Computed values

We ran r²SCAN on rhombohedral PbIn2CaBr6 in R3 (under uniaxial strain of +1.5% in the [0001] direction) and found that its strain energy per atom is 0.242 meV per atom and its tension-positive uniaxial stress is 0.142 GPa.
When monoclinic TiSc4O8 in C2/m is calculated with DD-r2SCANH, the theoretical Eg^dir is 5.369 eV.
When GeSH2 in Cm is calculated with r2SCAN+rVV10, the theoretical Eg^dir is 2.960 eV.
When tetragonal IrCu3 in I4/mmm is calculated with optB88-vdW, the electronic density of states near the Fermi level (within about 0.2 eV) is 0.803 states/eV per atom and the Fermi-surface average of vF is 2.310 10⁵ m/s.
We ran HSE on tetragonal NbAlSr2O6 in P4/mmm and found that its mean atomic volume is 12.0 Å³/atom.
We ran BLYP+D3(BJ) on tetragonal GaHg2CuSe4 in I-42m and found that its formation energy is -0.31 eV per atom.
When hexagonal NaF2H in P6_3/mmc is calculated with QSGW, the theoretical Eg is 13.76 eV.
We ran GGA-PBEsol on tetragonal ordered Sn0.5Ge0.25Si0.25 in I-42d and found that its mean atomic volume is 27.8 Å³/atom.
When monoclinic Ag2SiS3 in Cc (under uniaxial strain of -3% in the [010] direction) is calculated with r2SCAN+D3(BJ)-ATM, the ε∞ (isotropic average) is 6.290 and the mean long-wavelength refractive index is 2.508.
When orthorhombic PtHfGe in Pnma is calculated with r²SCAN, the formation energy is -0.96 eV per atom.
We ran GGA-PBEsol on trigonal Cu2Mg2Ba3P4 in P-3m1 (remark: without LO-TO splitting) and found that its top zone-centre optical mode is 325 1/cm.
We ran PBEsol+SOC on cubic GaAuLaCa in F-43m and found that its electronic density of states near the Fermi level (within about 0.2 eV) is 0.659 states/eV per atom.
When tetragonal AlNaSiSe4 in I-4 is calculated with r²SCAN, the wavenumber of the lowest-lying optical phonon at the Brillouin zone centre (negative if imaginary) is 64.70 1/cm.
When LaRhGa in C2/m (on the lattice of LaCuGa) is calculated with HSE, the electronic density of states near the Fermi level (within about 0.2 eV) is 0.587 states/eV per atom.
We ran r²SCAN on monoclinic Ti2ZrO6 in Cm and found that its mean atomic volume is 11.6 Å³/atom.
When tetragonal ordered Zr0.5Ti0.5NiGe2 in P4mm is calculated with HSE, the formation energy is -0.53 eV per atom.